Compound, Space group, Case, Method, Result
PbTa2O6, P4/mmm, +0.75% uniaxial strain along [001], SevenNet-l3i5+D3(BJ) (machine-learned potential), volume per atom 14.1 Å3/atom
triclinic In₄Pt₇Pd, P1̄, -, HSE, heat of formation -0.60 eV atom⁻¹
AgCu2AsTe4, I-42m, -, PET-MAD-S 1.6 (machine-learned potential), heat of formation -0.06 eV atom⁻¹
Ti8CO, Fm-3m, -, SCAN, heat of formation -0.81 eV atom⁻¹